Simulation summary

Within PBEsol, the cubic ScN (110) surface (thickness t = 4.7 Å) is found to have an average nearest-neighbor distance of 2.179 Å, a vertical distance between the film's topmost and bottommost nuclei of 3.034 Å and a minimum distance between any two atoms of 2.169 Å.

The Ga(Al) defect (next to 3 Al and 8 Cu) in eta2-CuAl (10% Ga-doped) was studied in LDA, where its a-axis length equals 11.87 Å, its lattice constant b equals 4.011 Å, its c equals 6.786 Å, its average distance from the dopant site to its 11 nearest neighbors equals 2.643 Å and its atomic volume change ΔΩ/Ω0 equals -0.013 %.

Within r2SCAN, a film with its surfaces parallel to the (110) planes of FeCo (t ≈ 8 Å, outermost Fe atoms replaced with Ti) (remark: doubtful) is found to have a net spin moment of 1.2 μB per atom.

Within PBE+D3(BJ), the Se(S)⁰ defect (site 3 of 5) in Mo3NbS5Se3 in P3m1 (36 atoms per supercell, pure elements as reference) is found to have a formation energy of 0.6 eV.